Computed values

According to r2SCAN meta-GGA, a neutral Y vacancy (next to 5 As and 1 Sb) in Y4As3Sb (Cmmm) (32-atom cell) has a mean outward shift of the defect site's first shell of neighbours of 0.035 Å and a largest shift of a host atom of 0.228 Å.